CaMgCu (Pbcm), neutral point defect Ar_i, supercell of 24 atoms by r²SCAN => DOS within ~0.4 eV of E_F 0.474 states/eV per atom
NbZn2Al (P4/mmm) by r²SCAN => a 3.891 Å, unit cell dimension c 3.970 Å
Ti3TaSn2 (P-3m1) by vdW-DF-C09 => DOS within ~0.2 eV of E_F 0.768 states/eV per atom
Ir2CoNiRh2Al8 (Imm2) by HSE06 => DOS within ~0.4 eV of E_F 0.295 states/eV per atom, formation energy referenced to the Amm2 phases of IrCoRhAl4 and IrNiRhAl4 -0.342 meV/atom